First-principles data

With vdW-DF2, we obtain for bcc tantalum a DOS near E_F (about ±0.2 eV) of 1.476 states/eV per atom and an average Fermi velocity of 5.535 10⁵ m/s.
With DFT (PBEsol), we obtain for TaAg8 [I4/mmm, tetragonal] (-0.8% biaxial strain in the (001) plane) a DOS near E_F (about ±0.2 eV) of 0.595 states/eV per atom, an E_strain of 0.404 meV per atom and an avg. in-plane stress (+ = tension) of -0.533 GPa.
Calculations on AuAg6 [R-3m] with WC yield a DOS near E_F (about ±0.2 eV) of 0.283 states/eV per atom.
With hybrid DFT (HSE06), we obtain for Sr2ZrTaO6 [Fm-3m, cubic] (-0.5% uniaxial strain along [110]) a DOS near E_F (about ±0.2 eV) of 0.176 states/eV per atom.
With rev-vdW-DF2, we obtain for HfV2Se6 [C2/m, monoclinic] (on the lattice of HfPt2Se6) a DOS near E_F (about ±0.2 eV) of 0.678 states/eV per atom, a spin polarization ratio near the Fermi energy of 81.43 % and a max. atomic spin moment m_s of 1.285 μB.
With DFT (PBEsol), we obtain for Pt3Fe2Ni2 [Imm2, orthorhombic] (at 15 GPa) a DOS near E_F (about ±0.2 eV) of 1.219 states/eV per atom, a spin polarization ratio near the Fermi energy of -15.29 % and a max. atomic spin moment m_s of 2.656 μB.
With r2SCAN+SOC, we obtain for Cu2Au3Sn [Cmmm, orthorhombic] (on the lattice of Cu2In3Sn) a DOS near E_F (about ±0.2 eV) of 0.321 states/eV per atom.
Calculations on V7Mo2 [C2/m, monoclinic] (+1.5% biaxial strain in the (100) plane) with DFT (r2SCAN) yield a DOS near E_F (about ±0.2 eV) of 1.310 states/eV per atom, an E_strain of 6.129 meV per atom and an avg. in-plane stress (+ = tension) of 4.585 GPa.
When unstrained MnCo2Sn (L2_1, Fm-3m) is measured, the ordered moment is 3.6 μB (for Mn). With DFT (r2SCAN), we obtain for MnCo2Sn [Fm-3m] (+1% uniaxial strain along [110]) a DOS near E_F (about ±0.2 eV) of 0.447 states/eV per atom, an average Fermi velocity of 4.763 10⁵ m/s, a spin polarization ratio near the Fermi energy of 14.45 %, a max. atomic spin moment m_s of 3.475 μB, a μ_orb of the most magnetic element of 0.019 μB and an E_strain of 0.978 meV per atom.
Calculations on Cr5Ir [P4/mmm, tetragonal] (-3% biaxial strain in the (100) plane, other dimensions held) with DFT (r2SCAN) (remark: doubtful) yield a DOS near E_F (about ±0.2 eV) of 0.699 states/eV per atom, a spin polarization ratio near the Fermi energy of 76.57 %, a max. atomic spin moment m_s of 2.486 μB, an E_strain of 25.08 meV per atom and an avg. in-plane stress (+ = tension) of -11.26 GPa.
With DFT (PBEsol), we obtain for Sn3Sb4 [P-43m, cubic] (at 2 GPa) a DOS near E_F (about ±0.2 eV) of 0.194 states/eV per atom.
With WC, we obtain for Pt3Cu2 [R-3m, rhombohedral] a DOS near E_F (about ±0.2 eV) of 0.894 states/eV per atom.
Calculations on V2NbCu3 [P4/mmm] with hybrid DFT (HSE06) yield a DOS near E_F (about ±0.2 eV) of 0.709 states/eV per atom, a Voigt–Reuss–Hill shear modulus of 56.67 GPa, a VRH Young's modulus of 152.9 GPa, an elastic constant C11 of 284.6 GPa, an elastic constant C12 of 98.38 GPa and an elastic constant C13 of 129.3 GPa.
With WC, we obtain for Cu3Sn [P63/mmc, hexagonal] (+2.4% biaxial strain in the (11-20) plane) a DOS near E_F (about ±0.2 eV) of 0.286 states/eV per atom.
Calculations on TaCu4Al3 [P4/mmm, tetragonal] with rSCAN yield a DOS near E_F (about ±0.2 eV) of 0.224 states/eV per atom.
With DFT (r2SCAN), we obtain for Mg3PtAu2 [P4/mmm, tetragonal] a DOS near E_F (about ±0.2 eV) of 0.302 states/eV per atom, a Voigt–Reuss–Hill shear modulus of 38.09 GPa, a VRH Young's modulus of 101.9 GPa, an elastic constant C11 of 126.7 GPa, an elastic constant C12 of 98.50 GPa and an elastic constant C13 of 89.72 GPa.